1. Sc3InGaN5 (space group No. 107), +0.5% uniaxial strain along [001]: DFT-PBEsol energy relative to the unstrained cell 0.189 meV/atom, uniaxial stress, positive in tension 1.276 GPa
2. K4ZnP2 (space group R-3m), +1% biaxial strain in the (0001) plane: revPBE energy relative to the unstrained cell 1.069 meV/atom, mean in-plane stress, positive in tension 0.458 GPa
3. ordered Hf0.25Zr0.75O2 (space group No. 25), -0.8% uniaxial strain along [010]: DFT-PBEsol energy relative to the unstrained cell 0.579 meV/atom, uniaxial stress, positive in tension -1.949 GPa
4. LuScO3 (space group No. 160), +3% uniaxial strain along [0001]: rev-vdW-DF2 energy relative to the unstrained cell 6.672 meV/atom, uniaxial stress, positive in tension 5.321 GPa
5. Mg5ZnO6 (space group No. 12), +2% biaxial strain in the (001) plane: rigid-ion Morse (force field) energy relative to the unstrained cell 7.470 meV/atom, mean in-plane stress, positive in tension 6.068 GPa
6. Ga3B2As4Sb (space group No. 160), +2% biaxial strain in the (0001) plane: DFT-PBE energy relative to the unstrained cell 7.680 meV/atom, mean in-plane stress, positive in tension 2.858 GPa
7. In2GaAs3 (space group I-4m2), -1.5% biaxial strain in the (001) plane: DFT-PBEsol energy relative to the unstrained cell 3.279 meV/atom, mean in-plane stress, positive in tension -1.317 GPa
8. Pb2ZrTiO6 (space group Amm2), -1% uniaxial strain along [100]: DFT (LDA) energy relative to the unstrained cell 0.758 meV/atom, uniaxial stress, positive in tension -1.771 GPa